Calculated properties

When Fe substituting for Pd (site 1 of 2) in D022 TaPd3 in I4/mmm (1 in 27) is calculated with BEEF-vdW (remark: doubtful: it includes the strain energy of another functional's geometry), the substitution energy is 0.9 eV.
When a neutral In vacancy (site 1 of 2) in ordered In0.75Ga0.25N in No. 115 (32-site supercell, all Δμ = 0 relative to the elemental phases) is calculated with GAM (remark: doubtful: it includes the strain energy of another functional's geometry), the formation energy is 4.9 eV.
We ran HISS on Se on the O site (site 7 of 7) in CoEu2O14S2Te2 in No. 2 (substituted fraction x = 1/28) and found that its calculated gap between filled and empty levels is 0.105 eV, its net spin moment of the cell is 26 μB and its largest spin moment on one atom is 6.641 μB.
When CaLa3Pt8 in No. 8 is calculated with rMS-RPBEl, the density of states within about 0.4 eV of the Fermi level is 0.529 states/eV per atom.
We ran DFT-LDA on the (100) surface of CaFeNiAs2 in I-4m2 (7.9 Å film) (remark: not the ground state) and found that its calculated band gap is 0.0 eV.
We ran r²SCAN on neutral Li at an interstitial site in AsFrZn in No. 194 (24-site supercell, all Δμ = 0 relative to the elemental phases) and found that its formation energy is 1.6 eV.
We ran HSE on a 2D form of ClHf6Se19Ti2Zr2 and found that its work function is 4.9 eV.
When Mg on the Ti site in Co3Ru3TiW in No. 115 (substituted fraction x = 1/4) is calculated with r²SCAN+rVV10+SOC, the density of states within about 0.4 eV of the Fermi level is 1.071 states/eV per atom.